Compound; Space group; System; Functional; Remark; Result; observed
FeSi; Pm-3m; -; r²SCAN; -; total magnetic moment per atom 0.0 μ_B/atom; FeSi (phase not stated): saturation moment per atom = 0.1 μB (5 K, disordered alloy, per Fe atom, magnetisation measurements)
Mn3TeO6; R-3; -; r²SCAN; without scattering by spins; "lattice thermal conductivity κ_a at 300 K from r2SCAN BTE calculations 3.56 W/(m K); κ_ph(300 K) parallel to b from the Peierls–Boltzmann equation at the r²SCAN level 3.56 W/(m K); phonon thermal conductivity along the c axis at 300 K from r2SCAN Boltzmann transport calculations 2.97 W/(m K); directionally averaged lattice thermal conductivity κ_l at 300 K for a monoisotopic composition (Peierls–Boltzmann equation, r2SCAN) 3.37 W/(m K); phonon thermal conductivity κ_ph in the direction where it is highest, from the Boltzmann equation with r2SCAN at 300 K 3.56 W/(m K)"; -
sillenite AlBi₁₂O₂₀; -; -; r²SCAN; -; "plasma energy (minimum over polarisation directions) 1.03 eV; plasma frequency anisotropy ω_p,mid/ω_p,max along the principal axes 1; solar absorptance α_s (flat surface) 83 %; visible light transmittance of a film 10 nm thick 91 %; Q_LSP (−ε′/ε″) at 633 nm 0.00; R(633 nm) 16 %"; -
ordered Ga₀.₂₅Al₀.₇₅P; P4̄3m, no. 215; bands: r2scan, direction: fastest, kelvin: 300, field: 100, length: 50; Monte Carlo on r2SCAN's valleys; -; electron mobility parallel to the electric field (Monte Carlo) 260 cm²/(V s); -
Ag2CdSiSeS3; Cm; (001) surface; r²SCAN; -; surface formation energy 0.3 J m⁻²; -
TiV2C2; R-3m; -; r²SCAN; -; "volumetric mass density 5.46 g/cc; energy relative to competing phases 8 meV/atom; cohesive energy 6.59 eV per atom; Fermi-level density of states 0.29 per eV per atom"; -
Zr₃AlN₂(202̄1) slab; P6₃/mmc, no. 194; -; r²SCAN; -; surface formation energy 1.8 J m⁻²; -
FeLaSi; P4/nmm, no. 129; -; r²SCAN; -; "chroma 1; perceptual lightness L* 73; CIELAB a* 0.00; b* component in CIE L*a*b* color space 1.4; plasma energy (minimum over polarisation directions) 1.84 eV; plasma frequency anisotropy ω_p,mid/ω_p,max along the principal axes 0.86"; -